DFT results

Crystal, Symmetry, Case, Functional, Remark, Result
ordered TaW0.5Mo2.5, "Fmmm, orthorhombic", -, DFT-r2SCAN, "doubtful: the k-mesh, or the interpolation on it, may be too coarse", unit cell dimension a 6.366 angstrom; lattice parameter b 6.363 angstrom; cell parameter along the c axis 12.77 angstrom
ordered Ga0.7Al0.3, "P-1, triclinic", "neutral vacancy on the gallium sublattice (site 1 of 4), supercell of 30 atoms", DFT-r2SCAN, -, density of states within about 0.4 eV of the Fermi energy 0.376 states/eV per atom